La-Zn-Ga-Al compound La2Zn4Ga3Al [P-4m2] by DFT-r2SCAN -> imaginary part of the interband dielectric function at 3 eV 18, imaginary part of the interband dielectric function at 5 eV 8.8
Ca-Pd-In compound Ca6Pd5In [Immm] by DFT-r2SCAN -> L* (CIELAB colour) 85, CIELAB red-green coordinate a* -1, CIELAB b* (+ yellow, − blue) 13, CIE 1976 a,b chroma 13
Cs2RbNpO5 [Immm] by DFT-r2SCAN -> calculated lowest direct bandgap 1.30 eV, calculated band gap including spin-orbit coupling 0.88 eV
Ac2MnIrO8 [P-1] by r2SCAN+U -> n-type DOS effective mass 3.9 m_0, effective density of states at the conduction band edge at 300 K 1.9e+20 cm⁻³, energy separation to the next conduction band of the same spin 0.23 eV, effective mass (holes) 2.2 m_0, effective hole mass for density of states calculations 6.1 m_0, VB effective density of states at 300 K 3.8e+20 cm⁻³
La-Hf-Rh compound LaHf2Rh2 [I4/mmm] by DFT-r2SCAN -> ε_1 at 633 nm 0.44, absorptive part ε_2 of the complex permittivity for 633 nm light 21
Cr-Fe-Ir compound CrFeIr6 [P-6m2] by DFT-r2SCAN -> Cr atomic magnetic moment μ(Cr) 1.97 μB
CaMo6Se4S4 [P1] by DFT-r2SCAN -> Ca 3d projected DOS at the Fermi level (states/eV per Ca atom) 0.053, Mo 4d projected DOS at the Fermi level (states/eV per Mo atom) 0.45, Se 4p projected DOS at the Fermi level (states/eV per Se atom) 0.16, S 3p projected DOS at the Fermi level (states/eV per S atom) 0.15
radium yttrium niobium oxide (Ra2YNbO6) [Fm-3m] by DFT-r2SCAN -> EFG tensor eigenvalue V_zz for Ra 0.00 ×10²¹ V/m², EFG tensor eigenvalue V_zz for Y 0.00 ×10²¹ V/m², EFG tensor eigenvalue V_zz for Nb 0.00 ×10²¹ V/m², EFG tensor eigenvalue V_zz for O -0.43 ×10²¹ V/m², electric field gradient asymmetry η at the oxygen nucleus 0.00, modulus of the oxygen nuclear quadrupole coupling e²Qq/h 0.264 MHz